Simulation summary

We ran r²SCAN on an O atom (bonded to 1 In, 2 Ga and 1 Zn; 3.13 Å from the defect) at an O vacancy holding one H (charge +1; as H on metal; the missing O was bonded to 1 In and 2 Ga; nearest metals Ga at 1.6 Å, In at 2.5 Å, Ga at 2.8 Å, Ga at 2.8 Å and In at 3.2 Å) in In-Ga-Zn oxide (amorphous, 2:3:1 metal atomic ratio) (remark: not checked against measurements; a learned potential made the glass; includes a lasting rearrangement of the glass; without the cell's charged background, about 0.2 eV higher per unit of positive charge; with the core hole its sign may differ) and found that its initial-state O 1s binding-energy shift (relative to its element's mean in the defect-free film) is 1.09 eV and its initial-state O 1s binding-energy shift (relative to the same atom without the defect) is 0.09 eV.
When the aqueous cleavage of the In-N bond of InF2(H2O)-NHIn(OH)2(H2O) (a cluster model of InN) by H2O2 (keeping its O-O bond) (3 further explicit waters, etchant at 1 mol/L, a path on which the metal first binds the new group) is calculated with ωB97M-V/SMD//B3LYP-D4 (remark: this method missed its lab check; the metal has fewer neighbors than in many solids, so may react far more easily than its film; the metal may hold too few waters; ωB97M-V's barriers on metals are below measured ones; forms with a further bridge, which can be much lower, were left out), the gas-phase electronic part of the Gibbs energy barrier at 25 °C is 90.0 kJ/mol, the continuum solvation part of the Gibbs energy barrier at 25 °C is -11.9 kJ/mol, the zero-point part of the Gibbs energy barrier at 25 °C is -5.4 kJ/mol, the thermal enthalpy part of the Gibbs energy barrier at 25 °C is -1.2 kJ/mol and the entropic (-TΔS) part of the Gibbs energy barrier at 25 °C is -0.2 kJ/mol.
When an O atom (bonded to 1 In and 2 Ga at 1.81 to 2.44 Å) in a-InGaO (In:Ga = 1:5) (pristine, quenched model 5) is calculated with LAK on r2SCAN geometries (remark: such values missed their lab check; a learned potential made the glass), the quadrupole coupling C_Q of ¹⁷O is 6.40 MHz.
When the etch step (*Si)2GeCl2 → the surface without it + GeCl2(g) (GeCl2 leaving; once the site has reacted with 1 HCl) on Cl-covered Si<sub>0.5</sub>Ge<sub>0.5</sub>(100) surface (2×1, 1 Cl on each dimer atom) (at the Ge that starts bonded to Cl at 2.17, Cl at 2.19, Si at 2.41 and Si at 2.43 Å, whose 2.43 Å bond breaks, whose 2.41 Å bond breaks, 1.22 nm² cell) is calculated with rev-vdW-DF2//r2SCAN+rVV10 (remark: r2SCAN+rVV10 missed its lab check on desorption; includes the strain of a crowded layer; one random arrangement of the alloy), the reaction energy (to the separated products) is 1.56 eV and the desorption energy of the gaseous product is 0.53 eV.
When C on O's site next to interstitial Li in beta-Ga2O3 [C2/m] (charge 0, spin 1/2, on the O site with 4 Ga at a mean 2.01 Å, about C1 symmetry, nucleus: O with 3 Ga at 1.84 to 1.96 Å, 3.03 Å from the atom with the most spin) is calculated with r2SCAN on HSE06 geometries (remark: this charge is never the stable one; in a test radical the isotropic part was over 25% off the all-electron value), the isotropic ¹⁷O hyperfine coupling a is -21.2 MHz and the axial ¹⁷O hyperfine coupling b (A∥ = a + 2b) is -4.88 MHz.
When magnesium at the gallium position adjacent to manganese at the gallium position in GaN (charge -1, spin 2, about Cs symmetry, nucleus: Mg with 4 N at 2.03 to 2.09 Å, part of the defect, 3.13 Å from the atom with the most spin) is calculated with DD-PBE0 on HSE06 geometries (remark: the sign means little, as η is near 1), the quadrupole coupling eQVzz/h of ²⁵Mg is -3.11 MHz.
We ran optB88-vdW//rev-vdW-DF2 on CH<sub>3</sub>OH* → CH<sub>3</sub>O* + H* on Rh(211) precovered with 5.6 Cl/nm² (periodic surface cell of 1.07 square nanometres) (remark: the same calculation in rev-vdW-DF2 missed its lab check on clean surfaces' barriers) and found that its activation barrier from the adsorbed reactant is 0.99 eV, its reverse activation barrier from the separately adsorbed products is 0.60 eV and its energy of the transition state less that on the clean surface, both relative to the gas is 0.43 eV.
When beryllium-doped Hf<sub>0.5</sub>Zr<sub>0.5</sub>O<sub>2</sub> in the polar Pca2_1 phase, Be on 3.12% of cation sites with compensating V_O on 1.56% of O sites (Zr<sub>16</sub>Hf<sub>15</sub>BeO<sub>63</sub> SQS (one configuration), (111) film strained biaxially by +2%, collective polarization reversal with role reversal of polar and spacer layers) is calculated with HSE06 on r2SCAN+rVV10 geometries (remark: another path to the same state is lower), the computed band gap (at the transition state) is 5.61 eV.
We ran PBE0-D3(BJ)/SMD//B3LYP-D4 on Ge–Ge bond oxidation in GeH<sub>2</sub>(OH)-GeH<sub>3</sub> (a germanium cluster model) by H<sub>2</sub>SO<sub>5</sub> in aqueous solution (3 additional explicit water molecules, 1 M preassociated etchant, stepwise oxidation) (remark: this method missed its lab check; the change with temperature is unreliable; B3LYP-D4 and ωB97M-V disagree, so the saddle may be misplaced; ωB97M-V's barriers for Ge and SiGe are far above those from measured etch rates) and found that its log10 of the Eyring rate per bond in s⁻¹ (80 °C, 1 mol/L of preassociated etchant) is -2.4 and its log10 of the Eyring rate per bond in s⁻¹ (130 °C, 1 mol/L of preassociated etchant) is -1.6.
We ran r2SCAN ΔSCF on r2SCAN+rVV10 geometries on a C atom (bonded to 3 H and C; one of 6 alike) of intact adsorbed SiH2(NHtBu)2 on clean (001)-oriented C54 TiSi<sub>2</sub> surface (areal coverage of 0.64 per square nanometer) (remark: not checked against measurements; the thin slab distorts; the surface is metastable, as it has a lower form; at best metastable, as a reacted form is lower) and found that its initial-state part of the C 1s shift (relative to C bonded to 3 H and C in gaseous SiH2(NHtBu)2, after adding the adsorbate-free surface's work function) is 0.80 eV.
When B on C's site next to O on C's site in C [Fd-3m] (charge -2, spin 1/2, about C1 symmetry, nucleus: C with 3 C at 1.45 to 1.47 Å, 2.95 Å from the atom with the most spin) is calculated with PBEsol on HSE06 geometries, the isotropic ¹³C hyperfine coupling a is 64.4 MHz, the axial ¹³C hyperfine coupling b (A∥ = a + 2b) is 23.4 MHz and the net spin on the atom (in its Voronoi cell) is 0.198 electrons.
When the recoil ejection of Al from the surface of initially adsorbate-free Al(111) slab with F added at an areal density of 29.0 nm⁻² (kick along the outward normal to the Al atom, which has 6 Al-F and 3 Al-Al bonds to the surface and lies 0.98 Å below the highest atom, 0.83 nm² cell at 0 K, one trajectory after a recoil of 22.91 eV) is calculated with r2SCAN molecular dynamics, the magnetic moment within the Al's atomic spheres (at 35.24 fs) is 0.00 μB, the magnetic moment within the Al's atomic spheres (at 41.44 fs) is 0.00 μB, the magnetic moment within the Al's atomic spheres (at 49.55 fs) is 0.00 μB, the magnetic moment within the Al's atomic spheres (at 56.92 fs) is 0.00 μB and the magnetic moment within the Al's atomic spheres (at 66.52 fs) is 0.00 μB.